According to PET-MAD-S 1.6 (machine-learned potential), the point defect Zr$_{\mathrm{Ti}}^{×}$ (7-fold site) in ZrTiSiGe (Pm) (32-atom cell, from the pure elements) has a formation energy E$_{f}$ of -0.41 eV.

At the PBEsol+SOC level, a titanium substitutional on indium (Ti<sub>In</sub>) in ordered In<sub>0.5</sub>Ga<sub>0.5</sub>AlO<sub>3</sub> (R-3) (1/4 substitution) shows a net μ$_{spin}$ per cell of 0.948 μ_B, a largest on-site spin moment of 0.795 μ_B and a magnitude of the largest atomic orbital magnetic moment of 0.167 μ_B.

At the DFT-r2SCAN level, a (10$\bar{1}$0)-oriented uranous-uranic oxide surface (P$\bar{6}$2m) (5.9 Å film) shows a magnetization M of 0.18 μ_B/atom.

At the DFT-r2SCAN level, a (010)-oriented Cd$_{4}$HgS$_{4}$Se surface (Imm2) (4.2 Å film) shows an electron affinity χ of 3.84 eV.

According to DFT-PBEsol, a (100) slab of Sc$_{2}$Pt$_{2}$Ga (about 8 Å thick (on the ordered crystal's own axes), with Al for the outermost Ga) has a calculated band-gap energy of 0.00 eV.

According to DFT-HSE06, the point defect Vac$_{\mathrm{Ti}}^{×}$ in TiV$_{2}$Ir (P4$_{2}$/mmc) (32-atom cell) has a D(E) averaged from about 0.4 eV below to about 0.4 eV above E$_{F}$ of 0.565 states/eV per atom.

According to GW (G₀W₀@HSE06), CuInSiSe$_{4}$ (C2) has a calculated band-gap energy of 2.36 eV.

At the r2SCAN+SOC level, the point defect V$_{\mathrm{Se}}^{×}$ (next to 3 Cd and 1 Zn) in MgCdZnSe$_{3}$ (P3m1) (48-atom cell, from the pure elements) (remark: doubtful: it includes the strain energy of another functional's geometry) shows a formation energy E$_{f}$ of 2.91 eV.

According to WC, the point defect Ti$_{\mathrm{Zr}}$ (site 3 of 5) in Zr$_{12}$PdIn$_{3}$ (P4/mmm) (8.33% Ti) has a D(E) averaged from about 0.4 eV below to about 0.4 eV above E$_{F}$ of 1.087 states/eV per atom.

At the BEEF-vdW level, Hf$_{2}$ZrW$_{3}$N$_{6}$ (P3) shows a D(E) averaged from about 0.4 eV below to about 0.4 eV above E$_{F}$ of 0.174 states/eV per atom and a mixing enthalpy with respect to P$\bar{6}$ HfWN$_{2}$ and P$\bar{6}$ ZrWN$_{2}$ of 1.467 meV atom⁻¹.

At the DFT-PBEsol level, Pd$_{2}$AuAgSn$_{4}$ (P$\bar{3}$m1) shows an atomic volume of 20.9 Å³/atom.

According to DFT-r2SCAN, In$_{2}$Al$_{2}$NAs$_{3}$ (Pmm2) has a lattice constant a of 4.001 angstrom, a b of 7.913 angstrom, a cell parameter along the c axis of 5.473 angstrom, a crystal density of 5.006 g/cm³, an average nearest-neighbor distance of 2.256 angstrom and a mean nearest-neighbor distance d$_{NN}$(Al) of 1.903 angstrom.